Calculated properties

## interstitial O near the interface of amorphous HfO2 on amorphous InGa3Zn2O8, 3.4 Å into the amorphous HfO2 from interface 2, bonded to 2 Hf + 1 O at charge +2, bonded to 3 Hf at charge -2
TASK results
remark: one site in one model; shallow levels aren't counted; includes a wider rearrangement of the stack; the defect moves or rebonds away from this site; its depth differs with its charge
stable charge with the Fermi level at the VBM of amorphous InGa3Zn2O8: 1 e
stable charge with the Fermi level at the CBM of amorphous InGa3Zn2O8: -2 e

## wurtzite ZnO(10-10) with a hydroxylated surface: terminal OH 3.0 nm⁻², bridging OH 3.0 nm⁻², H2O 3.0 nm⁻², reaction O-H* + AlCl3 → O-AlCl2* + HCl (first ligand exchange), 1.34 nm² supercell
RPBE//r2SCAN+rVV10 results
remark: not checked against measurements
reaction energy (from the separated reactants to the separated products, at the best site found): -0.67 eV

## amorphous gallium zinc oxide with an atomic Ga:Zn ratio of 1:5, O atom (neighbours Zn at 1.77 Å (which has 2 O), Zn at 1.91 Å (4 O), Zn at 1.92 Å (4 O); 3.07 Å from the defect) at an O vacancy (charge +2; the missing O was bonded to 1 Ga and 2 Zn; nearest metals Ga at 1.8 Å, Zn at 2.1 Å, Zn at 2.5 Å, Zn at 3.2 Å and Zn at 3.6 Å)
HSE06 ΔSCF on r2SCAN geometries results
remark: not checked against measurements; a learned potential made the glass; without the cell's charged background, about 0.2 eV higher per unit of positive charge
core-level O 1s binding-energy shift (relative to its element's mean in the defect-free film): -0.25 eV

## Os (space group P63/mmc), Sc on Os's site at the I2 stacking fault on (0001)
r²SCAN results
Bader charge of Sc (on the site nearest the fault plane): 1.56 e
distance from Sc to its nearest atom (on the site nearest the fault plane): 2.775 Å
Bader charge of Sc (far from the fault): 1.53 e
distance from Sc to its nearest atom (far from the fault): 2.728 Å
relaxation volume (far from the fault): 4.0 Å³

## clean rutile TiO2(110), ordered monolayer of the sulfonic acid C4H10O3S (R-SO3H → RSO3* + H*, R = butyl, H* on a surface anion), areal density 2.61 nm⁻², 1-molecule supercell
r2SCAN+rVV10 on rev-vdW-DF2 geometries results
remark: this kind of calculation missed its lab check; sensitive to the slab's thickness; such changes were mostly too negative
change in work function on coating (the step in the vacuum level, with no band bending): -1.39 eV

## (110) surface of GaAs, initially bare, with 3.0 chlorine atoms added per square nanometer, recoil ejection of GaCl from the surface, outward normal recoil on the GaCl moiety as a whole, bridging ligands shared with neighbours included, surface coordination 3 Ga-As/1 Cl-Ga, Ga 1.91 Å down from the highest atom, 1.35 nm² surface cell, 0 K
RPBE on r2SCAN geometries results
remark: not checked against measurements
frozen-atom removal energy (to take neutral GaCl far away with every atom frozen): 3.53 eV

## hydroxylated monoclinic ZrO2(001) with a bridging OH coverage of 7.5 per nm², in which 1.9 OH per nm² have been replaced by F, 1.07 nm² supercell
r2SCAN+rVV10 results
shift of the vacuum level from the unmodified surface (against the potential deep in the slab): 0.30 eV

## p(2×2)-O on Ir(111) at a quarter monolayer in fcc hollows, band of the rock of CH3 bonded to Pt (mixed with the bend of CH bonded to two C and Pt; 6 modes per cell) at the reacting site after the step Pt(MeCp)Me3 → C9H15Pt* + H* (Pt(MeCp)Me3 dissociates at a C-H bond of the ring's methyl), 1.0 nm² surface cell
GGA-PBEsol results
remark: such values missed their lab check in r2SCAN+rVV10; the product may have lower forms
harmonic wavenumber (intensity-weighted mean): 841 cm-1

## monoclinic HfO2, N interstitial complexed with a Ti dopant on a Hf site, charge +3, atom: N with 3 O at 1.40 to 1.44 Å, 1 Ti at 2.29 Å and 2 Hf at 2.84 to 2.88 Å, part of the defect
r2SCAN ΔSCF results
remark: such values missed their lab check
core-level N 1s binding-energy shift (relative to N on O's site at charge -1): 9.63 eV
initial-state part of the N 1s shift (relative to N on O's site at charge -1): 9.03 eV
final-state (screening) part of the N 1s shift (relative to N on O's site at charge -1): 0.60 eV

## the aqueous cleavage of the Si-C bond of Si(OH)2-CH2 in the ring Si(OH)2CH2(SiH2CH2)2 (a cluster model of SiC or SiCO) by HF, 3 further explicit waters, etchant at 1 mol/L, associative path
r2SCAN-D4/SMD//B3LYP-D4 results
remark: this method missed its lab check
Gibbs energy of the reactant complex relative to the separated reactants (25 °C): 16.2 kJ/mol
Gibbs energy of the first transition state relative to the separated reactants (Si-F forms and 2 H transfers, 25 °C): 82.8 kJ/mol
Gibbs energy of the intermediate relative to the separated reactants (adduct, 25 °C): 71.0 kJ/mol
Gibbs energy of the second transition state relative to the separated reactants (Si-C breaks and 2 H transfers, 25 °C): 156.9 kJ/mol
Gibbs energy of the product complex relative to the separated reactants (25 °C): -84.2 kJ/mol

## bare Ru(10-10), ordered monolayer of the thiol C4H10S (R-SH → RS* + ½ H2, R = butyl), 3.49 molecules per nm², 2 per cell
BEEF-vdW on rev-vdW-DF2 geometries results
remark: this kind of calculation missed its lab check; such changes were mostly too negative
change in work function on coating: -1.20 eV

## one additional F atom incorporated in an amorphous Hf41Si11N48 matrix, in one cell, at the highest saddle of the easiest endless path, with nearby atoms Si 1.79, Hf 2.09, N 2.66 Å away, without zero-point energy
RPBE on rescaled r2SCAN geometries results
remark: not checked against measurements; for H in metallic glasses such barriers are mostly above the measured ones; a learned potential made the glass
activation energy of permeation (per atom, from F2 gas): -1.98 eV
activation energy of diffusion: 3.18 eV

## one Na atom on free-standing pristine graphene, at 4% biaxial tension
HSE06+rVV10 on r2SCAN+rVV10 geometries results
remark: not checked against measurements
barrier to pass through the sheet from where it lands: 12.63 eV

## thermal ALD of NiAl on Al/Ni-terminated NiAl(110) from Ni(dmap)2, then AlH3(N(CH3)3), doses: 10 Pa for 2 s then 100 Pa for 10 s, with 5 s purges, dmap: 1-dimethylamino-2-propoxide
a mean-field microkinetic model on RPBE//rev-vdW-DF2 (worse than guessing on published processes) results
remark: this model missed its lab check; growth from the precursor alone may be false; the model has no sink for the precursor's carbon, so any that stays limits growth; the cycles deposit an excess of the co-reactant's metal; the co-reactant alone keeps depositing its own metal
net Al growth per cycle (100 °C): 460000 atoms/nm²
net Ni growth per cycle (100 °C): 0.00 atoms/nm²
net Al growth per cycle (200 °C): 1.2e+07 atoms/nm²
net Ni growth per cycle (200 °C): 0.00 atoms/nm²
net Al growth per cycle (300 °C): 1.2e+07 atoms/nm²
net Ni growth per cycle (300 °C): 0.00 atoms/nm²

## bare Re(0001), ordered monolayer of the phosphonic acid C6H7O3P (R-PO(OH)2 → RPO3H* + ½ H2, R = phenyl), 4.36 molecules per nm², 2 per cell
optB88-vdW on rev-vdW-DF2 geometries results
remark: not checked against measurements; noisy by about 0.05 eV
work function of the uncoated surface: 5.26 eV

## clean rutile SnO2(110), ordered monolayer of the alcohol C8H18O (R-OH → RO* + H*, R = octyl, H* on a surface anion), areal density 2.33 nm⁻², 1-molecule supercell
BEEF-vdW on rev-vdW-DF2 geometries results
remark: not checked against measurements; sensitive to the slab's thickness
reaction energy per molecule (from the uncoated surface and the gas, negative if favourable): -1.94 eV

## diamond-cubic Ge (space group Fd-3m), C on Ge's site next to N on Ge's site, at the measured lattice, charge -2, spin 1/2, about C1 symmetry, nucleus: Ge with 3 Ge at 2.49 to 2.53 Å, with the most spin
DD-PBE0 on HSE06 geometries results
remark: probably depends on the cell's size; the isotropic part lacks core polarization
isotropic ⁷³Ge hyperfine coupling a: -154 MHz
axial ⁷³Ge hyperfine coupling b (A∥ = a + 2b): -6.08 MHz

## wurtzite GaN co-doped with Mg (8.33% of cation sites) and Hf (8.33% of cation sites), (0001) film, equibiaxial strain -2%, one SQS realization (Ga40Mg4Hf4N48), lowest unconstrained path found for polarization switching in 48 f.u.
r2SCAN+rVV10 results
remark: not checked against measurements
switching barrier: 113.7 meV per formula unit

## H_i in a-Ga-Sn-O (Ga:Sn = 1:1), mean of the values at the individual sites
HSE results
remark: a learned potential made the glass; not checked against measurements; only 5 of 12 sites gave a value
lowest single-hop barrier (charge -1, from H on metal to a hydroxyl): 0.62 eV

## a Ge dangling bond (backed by three Ge) with added Cl near the interface of GeO2 on Ge(001), 1.5 Å into the Ge from interface 2
r²SCAN results
remark: one site in one model; the site was built around H, so may be tight; a lower structure may be missing; not checked against measurements
binding energy (positive if bound) relative to a free Cl atom (charge 0 before and after): 2.80 eV
binding energy (positive if bound) relative to a free Cl atom (Fermi level at the VBM of Ge): 2.63 eV
binding energy (positive if bound) relative to a free Cl atom (Fermi level at mid-gap of Ge): 2.50 eV
binding energy (positive if bound) relative to a free Cl atom (Fermi level at the CBM of Ge): 2.37 eV

## MgO, H interstitial complexed with a Na dopant on a Mg site, charge 0, Cs symmetry, local vibrational mode: the highest of 3, mainly a stretch of O-H
r²SCAN results
harmonic wavenumber: 3616 cm-1
harmonic wavenumber (D in place of the defect's H): 2635 cm-1
harmonic wavenumber (¹⁸O in place of ¹⁶O at an O 0.96 Å from the defect's H): 3604 cm-1

## the reaction CHC(O)O* → CC(O)O* + H* on Rh(100)
rev-vdW-DF2 results
C-H distance in the transition state (breaking bond): 1.40 Å
magnitude of the transition state's imaginary frequency (rigid slab): 309 cm-1
net Bader charge on the adsorbate in the transition state: -0.79 e
zero-point correction to the forward barrier: -0.16 eV

## In-Ga-Zn oxide (amorphous, 2:1:2 metal atomic ratio), In atom (bonded to 6 O; 3.85 Å from the defect) at an O vacancy holding one H (charge +1; as H on metal; the missing O was bonded to 1 In, 1 Ga and 1 Zn; nearest metals Ga at 1.9 Å, Zn at 2.2 Å, Zn at 2.7 Å, In at 3.0 Å and Ga at 3.7 Å)
HSE06 on r2SCAN geometries results
remark: such values missed their lab check, which had only other elements; a learned potential made the glass; the sign means little, as η is near 1
quadrupole coupling C_Q of ¹¹⁵In: -164 MHz

## GaSb (F-43m) with a substitutional magnesium concentration of 1.1×10²¹ cm⁻³ (6.25% of the gallium sublattice), periodically repeated neutral impurity, at the pure host's r2SCAN+rVV10 lattice constants, SOC not included
r²SCAN results
remark: the same calculation in HSE06 missed its lab check
rise of the absorption edge: 0.753 eV
optical effective mass of the holes: 0.370 m_e
unscreened plasma energy: 2.02 eV

## ordered AlSb0.75As0.25 (space group P-43m, No. 215), Ba dopant on an Al site, alloy with ordered site occupancies
HSE results
remark: a charge may not be stable; a further charge may be stable; not checked against measurements
highest stable charge: 1 e

## aqueous cleavage of the Si-O bond of Si(OH)-O at a corner of the cube Si8O12, whose other corners bear H (a cluster model of SiO2) by HF with H3O⁺, 3 additional explicit water molecules, 1 M preassociated etchant, associative pathway
PBE0-D3(BJ)/SMD//B3LYP-D4 results
remark: this method missed its lab check; in ωB97M-V/SMD it lies below a neighboring minimum, so is no barrier from that side
Gibbs energy of the second transition state relative to the separated reactants (Si-O breaks and H transfer, 25 °C): 66.9 kJ/mol

## product complex of the gas-phase abstraction Cu(dmap)2 + OH → Cu(CH3N(CH3)CH2C(CH3)O)(dmap) + H2O, singlet; dmap: 1-dimethylamino-2-propoxide
r2SCAN-D4//ωB97X-D3(BJ) results
remark: not checked against measurements
enthalpy at 298 K relative to the separated reactants: -242.3 kJ/mol

## gas-phase dissociative electron attachment e⁻ + Ta(NEt)Br3 → Ta(NEt)Br2 + Br⁻
CCSD(T)//ωB97X-D3(BJ) results
remark: not checked against measurements
thermochemical threshold energy at 0 K: 0.95 eV

## (001)-oriented polar orthorhombic Hf0.5Zr0.5O2 (space group Pca2_1) between short-circuited oxygen-terminated IrO2(100) electrodes, 8 cation planes thick, ordered alloy, rutile IrO2 strained to fit the film, abrupt single-domain model, polarization counted from cubic fluorite, with 1/2 O removed and 1/2 F added for each outermost cation at its top interface, at the top electrode
TASK on r2SCAN+rVV10 geometries results
remark: the same calculation in r2SCAN+rVV10 missed its lab check; an electrode reconstructed; includes any change in the interface's bonding
change in the electron barrier on polarization switching (pointing away from the electrode minus toward it): 1.03 eV

## Y/Cl co-substituted polar orthorhombic ZrO2, Y at 6.25% of the cation sublattice and Cl at 3.12% of the anion sublattice, stress-free, single Zr30Y2O62Cl2 special quasirandom structure, collective polarization reversal through the nonpolar tetragonal intermediate
HSE06 on r2SCAN+rVV10 geometries results
theoretical band gap (at the transition state): 5.2 eV

## 4H-SiC(0001) with 1 ML of H atop the surface Si atoms, band of the antisymmetric C-H stretch of CH3 bonded to N (the 2nd highest in wavenumber of 3 such; 3 modes per cell) at the reacting site after the step Si-H* + Hf(NMe2)4 → Si-Hf(NMe2)3* + HNMe2, 1.0 nm² surface cell
r2SCAN+rVV10 results
remark: the product may have lower forms
harmonic wavenumber (intensity-weighted mean): 3070 cm-1
anharmonic wavenumber (Morse estimate): 2935 cm-1
harmonic wavenumber with D in place of H: 2271 cm-1

## InGaZnO4 (space group P2/m), Hf on In's site next to a vacancy of Ga, with its cations ordered, on the In site with 6 O neighbours at a mean 2.19 Å, net spin 0 μB at charge +2 and 1 μB at charge +1, in a metastable form at charge +2 and +1
DD-r2SCAN results
remark: the same atoms are lower as another defect; the spin is unsure; may be a broken-symmetry spin state; the carrier changes its orbital on the way; such barriers missed their lab check, and real ones can be far lower
Marcus capture barrier (hole capture at charge +1): 0.00 eV